Ru2ClBr5 (space group Amm2) (-0.5% uniaxial strain along [100]) was studied in DFT-PBE, where its density of states N(E) averaged over approximately E_F ± 0.2 eV equals 0.718 states/eV per atom. Co2W (space group Fd-3m) was studied in DFT-PBEsol, where its density of states N(E) averaged over approximately E_F ± 0.2 eV equals 1.598 states/eV per atom, its spin polarization near E_F equals -10.59 % and its largest single-site spin moment (m_max) equals 0.215 Bohr magnetons. Within DFT-r2SCAN, AlAgCo (space group P3m1) (+0.8% biaxial strain in the (0001) plane) is found to have a density of states N(E) averaged over approximately E_F ± 0.2 eV of 0.396 states/eV per atom, an average v_F of 5.141 10⁵ m/s, a spin polarization near E_F of -8.99 %, a largest single-site spin moment (m_max) of 1.655 Bohr magnetons, an energy relative to the unstrained structure of 1.546 meV atom⁻¹ and a mean in-plane stress σ_∥ (positive = tensile) of 2.071 GPa. Within DFT-PBE, Cu3Ni (space group Pmmm) (on the lattice of PtCu3) (remark: doubtful) is found to have a density of states N(E) averaged over approximately E_F ± 0.2 eV of 0.563 states/eV per atom. TaNb2C3 (space group P-3m1) was studied in DFT-PBE, where its density of states N(E) averaged over approximately E_F ± 0.2 eV equals 0.342 states/eV per atom. CoFeTaSc (space group P4mm) was studied in DFT-r2SCAN, where its density of states N(E) averaged over approximately E_F ± 0.2 eV equals 0.457 states/eV per atom, its average v_F equals 3.866 10⁵ m/s, its spin polarization near E_F equals 62.10 % and its largest single-site spin moment (m_max) equals 1.239 Bohr magnetons. Within DFT-r2SCAN, body-centered cubic lanthanum is found to have a density of states N(E) averaged over approximately E_F ± 0.2 eV of 2.764 states/eV per atom and an average v_F of 2.943 10⁵ m/s. Hf2Si2PI (space group P4mm) was studied in AM05 (remark: doubtful), where its density of states N(E) averaged over approximately E_F ± 0.2 eV equals 0.184 states/eV per atom. CoCu3N (space group R3m) (on the lattice of Ni3CoN) was studied in DFT-PBE, where its density of states N(E) averaged over approximately E_F ± 0.2 eV equals 0.710 states/eV per atom, its spin polarization near E_F equals -8.92 % and its largest single-site spin moment (m_max) equals 0.333 Bohr magnetons. titanium monosilicide (TiSi) (space group Cmmm) was studied in DFT-r2SCAN, where its density of states N(E) averaged over approximately E_F ± 0.2 eV equals 0.517 states/eV per atom. Within TPSS, tungsten carbide (WC) (space group P6_3mc) (+2% biaxial strain in the (0001) plane, other dimensions held) is found to have a density of states N(E) averaged over approximately E_F ± 0.2 eV of 0.451 states/eV per atom. Within DFT (LDA), MoReS3Se (space group P3m1) is found to have a density of states N(E) averaged over approximately E_F ± 0.2 eV of 0.577 states/eV per atom, a spin polarization near E_F of 3.54 % and a largest single-site spin moment (m_max) of 0.179 Bohr magnetons. Within DFT-PBEsol, MgZnW2O6 (space group R3) is found to have a density of states N(E) averaged over approximately E_F ± 0.2 eV of 0.503 states/eV per atom. Within DFT-PBEsol, IrPt3Ge2Si2 (space group Pm) is found to have a density of states N(E) averaged over approximately E_F ± 0.2 eV of 0.249 states/eV per atom. CoPtPdNi (space group Pm) (-1% biaxial strain in the (001) plane) was studied in DFT-PBEsol, where its density of states N(E) averaged over approximately E_F ± 0.2 eV equals 1.236 states/eV per atom, its spin polarization near E_F equals -63.11 %, its largest single-site spin moment (m_max) equals 1.881 Bohr magnetons, its energy relative to the unstrained structure equals 2.444 meV atom⁻¹ and its mean in-plane stress σ_∥ (positive = tensile) equals -3.118 GPa. Fe3Co3Si2 (space group R3m) (-3% biaxial strain in the (0001) plane) was studied in WC (remark: doubtful), where its density of states N(E) averaged over approximately E_F ± 0.2 eV equals 0.547 states/eV per atom and its spin polarization near E_F equals -20.68 %.